Computed values

At the BEEF-vdW + harmonic transition-state theory on rescaled rev-vdW-DF2 geometries and vibrations level, F ingress at the Sc-terminated (010) face of ScSi (c shortest, b longest, most weakly held atom of an adsorbed F layer, 5.2 atoms per nm² (3 per cell), remainder left on the surface, surface minimum to subsurface minimum (≤ 2.15 Å), both lowest-energy sites) (remark: not checked against measurements; a lower route may have been missed; the saddle leads to a state with another adatom moved) shows a log10 of the rate constant in s⁻¹ (200 °C) of -21.2, a log10 of the rate constant in s⁻¹ (300 °C) of -15.5 and a log10 of the rate constant in s⁻¹ (400 °C) of -11.4.
According to r²SCAN+rVV10//rev-vdW-DF2, the surface reaction CH3OH_ads → CH3O_ads + H_ads on Mo(110) with 10.7 × 10¹⁴ cm⁻² of preadsorbed O (1.12 nm² surface supercell) (remark: the same calculation in rev-vdW-DF2 missed its lab check on clean surfaces' barriers; the layer rearranges into a lower form than its reference; the layer has a lower arrangement that the search missed) has a reverse activation barrier from the separately adsorbed products of 2.13 eV.
At the binary-encounter-Bethe (BEB) theory on G0W0 levels//ωB97X-D3(BJ) level, gaseous Ir(acac)(CO)2 (name: (acetylacetonato)dicarbonyliridium) (remark: not checked against measurements) shows a total electron-impact ionization cross section at 70 eV of 28.2 Å², a total electron-impact ionization cross section at 100 eV of 28.0 Å², a total electron-impact ionization cross section at 200 eV of 23.0 Å², a total electron-impact ionization cross section at 500 eV of 13.9 Å² and a total electron-impact ionization cross section at 1000 eV of 8.54 Å².
According to PBEsol, the band of the In-O stretch of OH bonded to Ga and In (mixed with the bend of OH bonded to Ga and In; one mode per cell) at the reacting site before the step O-H* + O-AlCl2* → (O)2AlCl* + HCl (earlier: AlCl3 monomer binds at O-H and loses Cl as HCl) on InGaZnO4 (amorphous, surface OH: 6.9 nm⁻²) (1.2 nm² supercell) (remark: not checked against measurements; one small patch, and a learned potential made the glass; other bonds also changed, which the equation doesn't show; less sure, as it couples to atoms that were held; rough, from few k-points) has an infrared intensity (per cell, summed over both in-plane directions) of 120 km/mol.